Calculations on CoCO3 (cobaltous carbonate) (R-3c) with MACE-MPA-0 (machine-learned potential) (remark: without LO-TO splitting) yield a top zone-centre optical mode of 1125 cm-1.